DFT results

| Compound | Symmetry | Case | Theory | Remark | Result |
|---|---|---|---|---|---|
| Zn atom dissolved interstitially in amorphous GeO2 | - | net charge +2, Fermi energy at midgap, cell average over ground-state sites | HSE06 on r2SCAN geometries | not checked against measurements; a learned potential made the glass | E_sol vs. isolated Zn atom -2.39 eV |
| B2Ta | #191 | manganese dopant on a boron site | PBEsol on r2SCAN geometries | not checked against measurements | solution energy of Mn relative to bulk Mn and bulk B 1.28 eV |
| Ti atom dissolved interstitially in amorphous Al2O3 | - | net charge +4, Fermi energy at midgap, cell average over ground-state sites | DD-PBE0 on r2SCAN geometries | not checked against measurements; a learned potential made the glass | E_sol vs. isolated Ti atom -6.06 eV |
| Al2Au | #225 | bound S–vacancy pair, with the vacancy on the Al site,, S neighboring 4 Au and 6 Al, vacancy creation included, reference states: S2(g) for added S, elemental aluminum for removed Al | RPBE on rescaled r2SCAN geometries | not checked against measurements | dissolution energy neglecting zero-point vibrations 1.25 eV; solution energy with zero-point vibrational energy (ZPVE) evaluated at the r2SCAN level 1.26 eV |
| Si3Ti5 | #193 | lanthanum dopant on a silicon site, chemical potentials bounded by the elemental phases or spontaneous vacancy formation, competing compounds not considered | RPBE on r2SCAN geometries | not checked against measurements | La impurity formation energy in the Ti-rich limit, referenced to bulk La 3.44 eV; La impurity formation energy in the Si-rich limit, referenced to bulk La 5.44 eV |
| interstitial Co in a-SiCN:H with 21 at.% H | - | net charge -1, Fermi energy at midgap, cell average over ground-state sites | PBEsol on r2SCAN geometries | not checked against measurements; the glass is a bond-switching model; the guest binds to a flaw of the glass in some cells; the glass settled further in some cells; this method may prefer other sites | formation energy in the Co-rich limit (bulk Co reference) 1.21 eV; E_sol vs. isolated Co atom -4.61 eV |
| AlNi | #221 | niobium dopant on a nickel site | r2SCAN | not checked against measurements | solution energy of Nb relative to bulk Nb and bulk Ni 2.70 eV |
| N2TaTi | #141 | gallium dopant on a nitrogen site, alloy with an ordered atomic arrangement | PBEsol on r2SCAN geometries | not checked against measurements | solution energy of Ga relative to bulk Ga and N2 7.07 eV |
| Al3Ni2 | #164 | gold dopant on a nickel site | RPBE on r2SCAN geometries | not checked against measurements | solution energy of Au relative to bulk Au and bulk Ni 0.71 eV |
| NiSi2 | #225 | rhenium dopant on a silicon site | r2SCAN | not checked against measurements | solution energy of Re relative to bulk Re and bulk Si 1.23 eV |
| Zn atom dissolved interstitially in amorphous Zr41Si11N48 | - | relaxed from the largest voids, site-averaged | RPBE on r2SCAN geometries | not checked against measurements; a learned potential made the glass; the glass settled further at some sites | formation energy in the Zn-rich limit (bulk Zn reference) 0.78 eV |
| N6Ta5 | #193 | bound C–vacancy pair, with the vacancy on the Ta site,, the lowest of the inequivalent Ta sites, C next to 1 N, host N/Ta displaced off the lattice sites, including the vacancy's formation, C taken from diamond, removed Ta referred to the pure element | r2SCAN | not checked against measurements; the real crystal is probably full of vacancies, unlike this ideal one; a site further from the vacancy may bind it more | dissolution energy neglecting zero-point vibrations 3.80 eV |
| AlCTi2 | #194 | tin dopant on a titanium site | PBEsol on r2SCAN geometries | not checked against measurements | solution energy of Sn relative to bulk Sn and bulk Ti 3.40 eV |
| densified a-SiO2 with one extra In atom | - | net charge +3, Fermi energy at midgap, cell average over ground-state sites | r2SCAN+rVV10 on r2SCAN geometries | not checked against measurements; the glass is a bond-switching model | formation energy in the In-rich limit (bulk In reference) 5.23 eV; E_sol vs. isolated In atom 2.58 eV |
| Ga atom dissolved interstitially in amorphous HfO2 | - | net charge +2, Fermi energy at midgap, cell average over ground-state sites | HSE06 on r2SCAN geometries | not checked against measurements; a learned potential made the glass; charge or spin leaves the guest in some cells | E_sol vs. isolated Ga atom -2.36 eV |
| a-Ta3N5 | - | one triplet O2 molecule, energetically preferred site in one glass model, centered 2.32 Å from the nearest atom of the unperturbed network, closest approach O–Ta at 2.23 Å | r2SCAN on r2SCAN+rVV10 geometries | not checked against measurements; a learned potential made the glass; bonds of the glass change; the search can miss sites where the gas takes an electron or reacts; for the intact gas, which may also react with the glass; the gas is partly an ion, which semilocal DFT favours; some of the gas's spin passes to the glass | insertion energy (from the gas phase, negative when bound) 0.36 eV |
| AlNTi2 | #194 | calcium dopant on an aluminum site | PBEsol on r2SCAN geometries | not checked against measurements | solution energy of Ca relative to bulk Ca and bulk Al 2.78 eV |
| IrSi | #62 | silver interstitial defect | PBEsol on r2SCAN geometries | not checked against measurements; it pushes an atom of Ir off its site | Ag defect formation energy (reference: elemental bulk Ag) 2.93 eV |
| RuTi | #221 | sodium dopant on a titanium site | PBEsol on r2SCAN geometries | not checked against measurements; may not be converged with the cell's size | solution energy of Na relative to bulk Na and bulk Ti 3.51 eV |
| NNb2 | #162 | calcium dopant on a niobium site | optB86b-vdW on r2SCAN geometries | not checked against measurements | solution energy of Ca relative to bulk Ca and bulk Nb 1.44 eV |
| RuSi | #221 | iron dopant on a silicon site, chemical potentials bounded by the elemental phases or spontaneous vacancy formation, competing compounds not considered | optB86b-vdW on r2SCAN geometries | not checked against measurements | Fe impurity formation energy in the Ru-rich limit, referenced to bulk Fe 0.41 eV; Fe impurity formation energy in the Si-rich limit, referenced to bulk Fe 1.02 eV |
| NV | #187 | zirconium dopant on a vanadium site, chemical potentials bounded by the elemental phases or spontaneous vacancy formation, competing compounds not considered | r2SCAN | not checked against measurements | Zr impurity formation energy in the V-rich limit, referenced to bulk Zr 1.33 eV; Zr impurity formation energy in the N-rich limit, referenced to bulk Zr -1.38 eV |
| CoSi2 | #225 | indium dopant on a cobalt site, chemical potentials bounded by the elemental phases or spontaneous vacancy formation, competing compounds not considered | PBEsol on r2SCAN geometries | not checked against measurements | In impurity formation energy in the Co-rich limit, referenced to bulk In 4.17 eV; In impurity formation energy in the Si-rich limit, referenced to bulk In 2.43 eV |
| a-GeSe2 | - | one CO molecule, energetically preferred site in one glass model, centered 1.74 Å from the nearest atom of the unperturbed network, closest approach C–Se at 3.22 Å | PBE0-D3(BJ) on r2SCAN+rVV10 geometries | not checked against measurements; a learned potential made the glass; counted from a lower form of the glass | insertion energy (from the gas phase, negative when bound) -0.32 eV |
| HfN | Fm-3m | V on Hf's site | r2SCAN | not checked against measurements | solution energy of V relative to bulk V and bulk Hf 1.02 eV |
| RhSi | #62 | chromium dopant on a silicon site | PBEsol on r2SCAN geometries | not checked against measurements | solution energy of Cr relative to bulk Cr and bulk Si 3.33 eV |
| AlSc | #221 | copper dopant on an aluminum site | RPBE on r2SCAN geometries | not checked against measurements | solution energy of Cu relative to bulk Cu and bulk Al 0.26 eV |
| Al3Ru2 | #139 | gallium dopant on a ruthenium site, chemical potentials bounded by the elemental phases or spontaneous vacancy formation, competing compounds not considered | optB86b-vdW on r2SCAN geometries | not checked against measurements | Ga impurity formation energy in the Ru-rich limit, referenced to bulk Ga 1.75 eV; Ga impurity formation energy in the Al-rich limit, referenced to bulk Ga 0.08 eV |
| NbSi2 | #180 | bound O–vacancy pair, with the vacancy on the Nb site,, O neighboring 3 Si, incl. Nb vacancy formation, μ_O from H2O with H2 as product, μ_Nb from pure Nb | RPBE on rescaled r2SCAN geometries | not checked against measurements | dissolution energy neglecting zero-point vibrations 4.52 eV; solution energy with zero-point vibrational energy (ZPVE) evaluated at the r2SCAN level 4.30 eV |
| CZr | #225 | indium dopant on a zirconium site, chemical potentials bounded by the elemental phases or spontaneous vacancy formation, competing compounds not considered | optB86b-vdW on r2SCAN geometries | not checked against measurements | In impurity formation energy in the Zr-rich limit, referenced to bulk In 5.30 eV; In impurity formation energy in the C-rich limit, referenced to bulk In 4.12 eV |
| Si2Ta | #180 | yttrium dopant on a tantalum site | optB86b-vdW on r2SCAN geometries | not checked against measurements | solution energy of Y relative to bulk Y and bulk Ta 1.18 eV |
| an extra Ir atom in amorphous Si4O5N2 | - | charge +1, Fermi level at mid-gap, mean over cells' lowest sites | HSE06 on r2SCAN geometries | not checked against measurements; a learned potential made the glass | E_sol vs. isolated Ir atom -3.03 eV |